DFT results

Compound  Method  Remark  Result
tetragonal BaTiO3(110) deposited on CuGaSe2(101), coincidence cell 2  r2SCAN+rVV10  -  work of separation 0.775 J/m²; shortest distance across 1.89 Å; interface dipole -0.976 eV
YCuS2(100) deposited on TiO2(110) [P42/mnm]  r2SCAN+rVV10  -  work of separation 1.24 J/m²; shortest distance across 2.25 Å; interface dipole 0.318 eV
Pt2Si(112) deposited on Ni3S2(10-11), coincidence cell 3  r2SCAN+rVV10  -  work of separation 1.72 J/m²; shortest distance across 2.25 Å; contact potential 0.629 eV
Ag2GeS3(100) deposited on Cs2ZrCl6(111)  r2SCAN+rVV10  -  work of separation 0.221 J/m²; shortest distance across 3.26 Å; interface dipole 0.518 eV
MgS(100) deposited on ScN(100)  r2SCAN+rVV10  -  work of separation 0.543 J/m²; shortest distance across 2.19 Å; interface dipole 0.574 eV
Hf2Si(101) deposited on HfMo2(100)  r2SCAN+rVV10  -  work of separation 4.43 J/m²; shortest distance across 2.51 Å; contact potential -0.225 eV
AuSn(10-11) deposited on Ag(110), coincidence cell 4  r2SCAN+rVV10  -  work of separation 1.97 J/m²; shortest distance across 2.73 Å; contact potential 0.418 eV
P63/mmc Co(0001) on Fm-3m LaP(100)  r2SCAN+rVV10  this method failed a lab check: work of separation  work of separation 2.18 J/m²
KNbO3(010) deposited on Ge(110)  r2SCAN+rVV10  -  work of separation 0.995 J/m²; shortest distance across 1.90 Å; interface dipole -0.797 eV
Fm-3m Al(111) on P63mc MgTe(11-20)  r2SCAN+rVV10  this method failed a lab check: work of separation  work of separation 0.419 J/m²
Pt(111) deposited on WSi2(101)  r2SCAN+rVV10  -  work of separation 4.46 J/m²; shortest distance across 2.23 Å; contact potential 0.663 eV
TiTc(111) deposited on Au(111)  r2SCAN+rVV10  -  work of separation 3.58 J/m²; shortest distance across 2.62 Å; contact potential -1.41 eV
InTaO4(010) deposited on PtF4(010)  r2SCAN+rVV10  -  work of separation 0.453 J/m²; shortest distance across 2.28 Å; interface dipole -2.28 eV
Pbca PdSe2(001) on I-42d CuInS2(101)  r2SCAN+rVV10  -  work of separation 0.332 J/m²; shortest distance across 2.40 Å; interface dipole -0.160 eV
Sn(100) on a brookite-type TiO2(110) substrate  r2SCAN+rVV10  this method failed a lab check: a work of adhesion's change between two substrates  work of separation 0.490 J/m²; work of adhesion (at most twice the metal's surface energy) 0.489 J/m²; contact angle 100 degrees
SiO2(110) [I-42d] deposited on InN(10-10)  r2SCAN+rVV10  -  work of separation 1.54 J/m²; shortest distance across 1.72 Å; interface dipole 0.346 eV
MgAl2O4(110) deposited on Ge3N4(10-10)  r2SCAN+rVV10  -  work of separation 2.01 J/m²; shortest distance across 1.74 Å; interface dipole -0.464 eV
YPt2(110) deposited on GdAlO3(001)  r2SCAN+rVV10  this method failed a lab check: work of separation  work of separation 2.05 J/m²
Immm RbO(001) on Pn-3m Cu2O(110)  r2SCAN+rVV10  -  work of separation 0.592 J/m²; shortest distance across 2.89 Å; interface dipole -2.47 eV
As2Te3(100) deposited on RbErS2(0001)  r2SCAN+rVV10  -  work of separation 0.228 J/m²; shortest distance across 3.60 Å; interface dipole 2.39 eV
Fm-3m Au(100) on P-4m2 InGaP2(100) [zincblende (110)], fit 3  r2SCAN+rVV10  this method failed a lab check: work of separation  work of separation 1.53 J/m²
LaSn3(100) deposited on SrO(100)  r2SCAN+rVV10  this method failed a lab check: work of separation  work of separation 0.651 J/m²
Zn2SnO4(100) [spinel (110)] deposited on TmNiSb(110)  r2SCAN+rVV10  -  work of separation 2.08 J/m²; shortest distance across 1.95 Å; interface dipole 0.603 eV
SiS2(010) deposited on t-HfO2(001)  r2SCAN+rVV10  -  work of separation 0.195 J/m²; shortest distance across 3.14 Å; interface dipole -0.181 eV